Simulation summary

## ordered PtGa0.25Al0.75 [P4/mmm, tetragonal]
r²SCAN results
heat of formation: -0.86 eV atom⁻¹

## Zn4SSe2Te [Amm2, orthorhombic]
GGA-PBEsol results
heat of formation: -0.60 eV atom⁻¹

## In7P5Sb2 [R3m, rhombohedral]
GGA-PBEsol results
heat of formation: -0.12 eV atom⁻¹

## PdAgO2 [R-3m, rhombohedral]
TM results
heat of formation: -0.29 eV atom⁻¹

## ordered Si0.5Ge0.25Sn0.25 [Cm, monoclinic]
GGA-PBEsol results
heat of formation: 0.18 eV atom⁻¹

## SrCaAg2Zn2Si4 [C222, orthorhombic]
mBEEF results
heat of formation: -0.28 eV atom⁻¹

## MgScZnNi [F-43m, cubic]
PET-OMat-S (machine-learned potential) results
heat of formation: -0.30 eV atom⁻¹

## Ir2CuAl [P4mm, tetragonal]
r²SCAN results
heat of formation: -0.23 eV atom⁻¹